formula, symmetry, theory, hyperbolic bandwidth [eV], average interband ε₂ between 800 and 2500 nm
Ag2MgSc, #123, r2SCAN, 0.00, 26
La2Pt4GaAl, P-3m1, r2SCAN, 0.00, 37
Ga2Mg3Pd2, #166, r2SCAN, 0.21, 26
GaIn3Pt4Sr2, #115, r2SCAN, 0.00, 41